Computed values

At the rev-vdW-DF2 with HSE06 band edges level, zinc-site silver in orthorhombic ordered Mg0.5Zn0.5O (space group #26) (atomically ordered alloy, each species in equilibrium with its pure elemental phase) (remark: not checked against measurements) shows a formation energy with the Fermi level at midgap of 4.20 eV and a favoured charge state with the Fermi energy at the middle of the band gap of 0.00 e.
At the HISS level, F on O's site next to a vacancy of O in alpha-quartz SiO2 (space group P3221) (net spin 1 μB at charge +2 and 0 μB at charge +1, in a metastable form at charge +1) (remark: one charge is never the lowest (negative U); the pair isn't bound at some charges; such values missed their lab check) shows a PL FWHM (0 K, electron capture, initial charge +2) of 0.70 eV and a photoluminescence linewidth at 0 K for recombination of a valence-band hole with the defect in charge state +1 of 0.62 eV.
According to r2SCAN molecular dynamics, the recoil ejection of Al from the surface of initially bare Al(100), then modified (added F: 12.6 per nm²) (kick along the outward normal to the Al atom, which has 6 Al-F and 2 Al-Al bonds to the surface and lies 1.16 Å below the highest atom, 1.27 nm² cell at 0 K) (remark: this method missed its lab check on differences between elements' cohesive energies; it probably has to squeeze past another atom) has a threshold recoil energy of 12.8 eV and a minimum recoil energy for ejection over the removal energy at frozen geometry of 1.00.
At the DD-PBE0 on HSE06 geometries level, a complex of zirconium-site silicon and zirconium-site magnesium in baddeleyite (zirconium oxide) (charge -1, spin 1/2, about C1 symmetry, nucleus: Mg with 7 O at 2.04 to 2.42 Å, part of the defect, 4.79 Å from the atom with the most spin) (remark: this charge is never the stable one; the isotropic part lacks core polarization) shows a ²⁵Mg isotropic hyperfine coupling constant of -0.07 MHz and a b(²⁵Mg) = (A∥ − a)/2 of -0.09 MHz.
At the ωB97M-V//ωB97X-D3(BJ) level, the gas-phase dissociation GaH(NMe2)2⁺ → GaH(NMe2) + NMe2⁺ (rearranged) (remark: not checked against measurements) shows a 0 K dissociation energy of 1.47 eV.
According to DFT-r2SCAN, interstitial C in TiN (space group Fm-3m) (most stable site, C takes a site of N and pushes that atom out, C next to 1 N, host N displaced off the lattice sites) has a closest C-N contact of 1.37 Å and a distance from C to the nearest ideal N lattice site (vacant) of 0.06 Å.
According to DFT-HSE06, a complex of silicon-site phosphorus and silicon-site phosphorus in zircon (ZrSiO4) (charge +1, spin 1/2, about Cs symmetry, nucleus: O with 1 Si at 1.61 Å and 2 Zr at 2.18 to 2.21 Å, 2.18 Å from the atom with the most spin) (remark: this charge is never the stable one; the sign means little, as η is near 1) has a ¹⁷O quadrupole coupling constant of 2.78 MHz and a quadrupole asymmetry parameter of 0.97.
At the r2SCAN+rVV10 level, the band of the bend of IrH bonded to 9 Ir (the lower in wavenumber of 2 such; one mode per cell) at the reacting site before the step Me* + H* → CH4 (earlier: CH4 dissociates at a bond to H) on bare Ir(111) surface (simulation cell of 1.0 nm²) (remark: not checked against measurements) shows an out-of-plane IR intensity per cell of 0.0 km/mol.